Simulation summary

Task: estimate the transition-state theory on r2SCAN+rVV10 result for the reaction Ru(EtCp)2 → C14H17Ru* + H* (by C-H scission; Ru(EtCp)2 = bis(ethylcyclopentadienyl)ruthenium) at a full inhibitor layer of (dimethylamino)dimethyl(octyl)silane (bound by SiMe2(nOct)(NMe2) → SiC12H28N* + ½ H2; 1.3 per nm²), less one molecule per cell, on Cu (111), bare (1.48 nm² cell, gas at 10 Pa) (remark: not checked against measurements; with estimated vibrations).
Answer: Arrhenius activation energy of the reaction from the adsorbed state (250 °C) 1.27 eV, log10 of the prefactor of the reaction from the adsorbed state in s⁻¹ (250 °C) 13.9, log10 of the rate constant of the reaction from the adsorbed state in s⁻¹ (250 °C) 1.6, log10 of the reverse rate constant in s⁻¹ (250 °C) 2.2 and log10 of the reaction probability per collision (250 °C) -4.5

Task: estimate the r2SCAN+rVV10 result for tricarbonyl(cycloheptatriene)molybdenum adsorbed on a full inhibitor layer of butanethiol (bound by BuSH → C4H9S* + ½ H2; 6.1 per nm²), less one molecule per cell, on W (110), bare (1.48 nm² cell) (remark: it binds more strongly between the inhibitors; the reference layer relaxed to a lower form).
Answer: shortest distance from the molecule's O to an inhibitor's H 2.54 Å and net Bader charge of the adsorbed molecule -0.20 e

Q: What does optB88-vdW//r2SCAN+rVV10 give for the reaction [C4H10O3Si]H* + RuO4 → [C4H10O3Si]ORuO2(OH)* at a full inhibitor layer of butyltrihydroxysilane (bound by Si(nBu)(OH)3 → SiC4H11O3* + ½ H2; 5.6 per nm²) on bare TiN(100) (1.78 nm² cell) (remark: not checked against measurements)?
A: The transition-state energy (relative to the separated reactants) is 0.60 eV, the activation barrier (from the adsorbed state) is 1.23 eV and the reaction energy (from the separated reactants to the adsorbed products) is -1.37 eV.

Q: What does ωB97M-V//r2SCAN+rVV10 give for the reaction O-[C2H6ClSi]* + Hf(NMe2)4 → O-Hf(NMe2)3* + [C2H6ClSi]NMe2 (Hf(NMe2)4 = tetrakis(dimethylamido)hafnium) at a full inhibitor layer of dichlorodimethylsilane (bound by SiMe2Cl2 + H* → SiC2H6Cl* + HCl; 3.3 per nm²) on a-HfO₂ (6.7 OH/nm²) (1.19 nm² cell) (remark: not checked against measurements; a higher saddle may lie on the way; an unconfirmed saddle; one patch of a glass that a learned potential made)?
A: The transition-state energy (relative to the separated reactants) is 0.79 eV and the activation barrier (from the adsorbed state) is 1.71 eV.

Q: What does transition-state theory on rev-vdW-DF2//r2SCAN+rVV10 give for the reaction MoCl5 → MoCl4* + Cl* on hydroxylated hexagonal La2O3(0001), with 10.0 OH per nm² (1.20 nm² cell, gas at 10 Pa) (remark: this method missed its lab check on sticking probabilities; a higher saddle may lie on the way; a lower path may exist; other bonds change too; the slab has a lower form; the surface has many forms, and lower ones may exist)?
A: The log10 of the reverse rate constant in s⁻¹ (250 °C) is 10.0.

Q: What does transition-state theory on optB88-vdW//r2SCAN+rVV10 give for the reaction Ru(chd)(CO)3 → C9H7O3Ru* + H* (by C-H scission, on the surface's metal atoms; Ru(chd)(CO)3 = tricarbonyl(1,3-cyclohexadiene)ruthenium) on bare cubic TaN(100), distorted (1.54 nm² cell, gas at 10 Pa) (remark: r2SCAN+rVV10 missed its lab check on sticking probabilities; a structure isn't fully relaxed; its electronic state is in doubt; other bonds change too; the ideal slab's distortion is peculiar to this cell)?
A: The Arrhenius activation energy of the reaction from the adsorbed state (250 °C) is 1.07 eV, the log10 of the rate constant of the reaction from the adsorbed state in s⁻¹ (250 °C) is 2.9, the log10 of the reverse rate constant in s⁻¹ (250 °C) is 3.6 and the log10 of the reaction probability per collision (250 °C) is 0.0.

Task: estimate the transition-state theory on r2SCAN+rVV10 (no better than guessing on published processes) result for the initial uptake of (cyclopentadienyl)trimethoxohafnium with no inhibitor on bare Cu(111) versus AlN(0001), with NH2 on three in four of the top Al atoms and NH3 on the rest (precursor at 10 Pa) (remark: this method missed its lab check on sticking probabilities; first steps on ideal surfaces, not a film's selectivity; this approach missed its lab check on selectivity; uptake on AlN may be too low).
Answer: log10 of the uptake rate on Cu(111) over that on AlN (150 °C) 14.1

Q: What does rev-vdW-DF2//r2SCAN+rVV10 give for the reaction O-H* + Hf(OtBu)4 → O-Hf(OtBu)3* + tBuOH (Hf(OtBu)4 = tetrakis(tert-butoxo)hafnium) on a-InGaZnO₄ (6.9 OH/nm²) (2.33 nm² cell) (remark: not checked against measurements; one patch of a glass that a learned potential made; the slab has a lower form)?
A: The reaction energy (from the separated reactants to the adsorbed products) is -2.12 eV, the reaction energy (from the separated reactants to the separated products) is -1.61 eV and the desorption energy of the gaseous product is 0.51 eV.